1. silanol-terminated SiO2(101) in the α-cristobalite structure, αOH = 4.9 OH/nm² (single silanols only), reaction Ge-O-H* + HfCl4 → Ge-O-HfCl3* + HCl (next cycle's ligand exchange; following O-H* + GeCl4 → O-GeCl3* + HCl and then O-GeCl3* + H2O → O-GeCl2(OH)* + HCl and then O-GeCl2(OH)* + H2O → O-GeCl(OH)2* + HCl and then O-GeCl(OH)2* + H2O → O-Ge(OH)3* + HCl; the grafted Ge is bonded to one O of the surface), cell cross-section 1.63 nm² parallel to the surface: r2SCAN+rVV10 Bader charge of the reacting O atom at the transition state -1.29 e, Bader charge of the reacting H atom at the transition state 0.48 e, Bader charge of the reacting Hf atom at the transition state 2.55 e, Bader charge of the reacting Cl atom at the transition state -0.47 e